Calculated properties

δ-MoN (P63mc), +1% uniaxial strain along [0001] by DFT (PBE) => DOS within ~0.4 eV of EF 0.419 states/eV per atom, total energy per atom referenced to zero strain 1.752 meV per atom, stress along the uniaxial loading direction (positive for tension) 5.981 GPa
C14 ZrAl2 (P63/mmc), at 4.5 GPa by LDA (VWN) => DOS within ~0.4 eV of EF 0.370 states/eV per atom
LuVAg (Fmm2) by revPBE => DOS within ~0.4 eV of EF 0.718 states/eV per atom, highest spin moment of any atom 2.297 Bohr magnetons
B7 In1 N6 P2 (Cm, #8) by PBE+D3(BJ) => DOS within ~0.4 eV of EF 0.097 states/eV per atom